First-principles data

monoclinic ZrO2, Mn replacing Zr (Mn_{Zr}), net spin moment: 4 μB for charge +1, 3 μB for charge 0; r²SCAN (remark: the spin is unsure; such barriers missed their lab check, and real ones can be far lower); classical barrier for electron capture at charge state +1 (configuration-coordinate diagram): 2.49 eV
AlAs (space group F-43m), Mn-on-Al substitution at the As-core perfect 60° dislocation, Burgers vector 1/2⟨110⟩, line along ⟨110⟩, glide plane (111), core structure: glide set, with a 5/7 ring and a single period, one defect per 16.1 Å of line; r²SCAN; nearest-neighbor distance of Mn at the dislocation core, charge state +1: 2.52 angstrom; net atomic charge of Mn at the dislocation core from Löwdin population analysis, charge state +1: 1.08 e; Hirshfeld magnetic moment of Mn at the dislocation core in charge state +1: 4.41 μ_B; distance of the lowest-energy site from the dislocation core centre, charge state +1: 3.0 angstrom; excess Voronoi volume of its most stable site in the clean dislocation core, for charge state +1: 0.1 %
amorphous phase of Hf2Si2O5N2, one Ar atom, at one cell's bottleneck, in a ring of 1 Hf, 5 Si, 4 N and 2 O atoms, centred 2.06 Å from the nearest atom of the undisturbed glass, closest contact Ar to O 2.43 Å; rev-vdW-DF2 on r2SCAN+rVV10 geometries (remark: not checked against measurements; a learned potential made the glass); permeation barrier (highest point on the lowest-barrier path through the glass, relative to the free gas): 3.13 eV
tetragonal (P42/nmc) HfO2 with Ca on 3.12% of the cation sites and Ta on 6.25% of the cation sites, stress-free, one quasi-random Hf29Ta2CaO64 cell; r²SCAN (remark: not checked against measurements; the tetragonal cell is distorted, and is tetragonal only on average); shortest pseudocubic lattice parameter: 5.088 angstrom; intermediate pseudo-cubic cell parameter: 5.093 angstrom; longest pseudocubic lattice parameter: 5.148 angstrom
C-type Y2O3, Ge–Ca defect pair (Ge_{Y}–Ca_{Y}), charge +2, spin 1, on the Y site with 6 O at a mean 2.28 Å and the Y site with 6 O at a mean 2.28 Å, about C1 symmetry, nucleus: Ge with 4 O at 1.78 to 1.80 Å, part of the defect, 2.91 Å from the atom with the most spin; r2SCAN on HSE06 geometries; ⁷³Ge NQCC (eQV_zz/h): 11.9 MHz; N↑ − N↓ in the atom's Voronoi cell: -0.008 electrons
isolated Re atom on free-standing monolayer octahedral (1T) PtSe2 with one Pt site vacant; rev-vdW-DF2 on r2SCAN+rVV10 geometries (remark: not checked against measurements; the top is a crossing of two electronic states; a trap on the path costs more to leave; from below, a trap on the path costs more to leave); through-layer migration barrier for an atom landing on the upper face, relative to its landing site: 0.03 eV; out-of-plane diffusion barrier across the sheet from the bottom side, from the landing site: 2.97 eV
SiH3* on Mo(110) at an acac precoverage of 2.3 nm⁻², 1.75 nm² cell, acac: acetylacetonate; rev-vdW-DF2 (remark: this method missed its lab check on clean surfaces; the layer has a lower arrangement that the search missed; the clean surface's cell may differ in width); change in adsorption energy relative to the clean surface (positive = weaker binding): 0.19 eV
Pca2_1 Hf0.5Zr0.5O2 (100) slab in vacuum (6 cation layers), P along the c axis, layer-ordered Hf/Zr with one cation species per plane, (1×2) in-plane cell, bare surfaces, 2 Nd on Hf sites and 1 O vacancy per 51 Å², dopants at the film centre; r2SCAN on r2SCAN+rVV10 geometries (remark: not checked against measurements; the doped film is only metastable; its sign can depend on which middle layer the dopants took); vacuum-level step of the doped film minus that of the undoped film (each as the originally higher-level face minus the other): -0.53 eV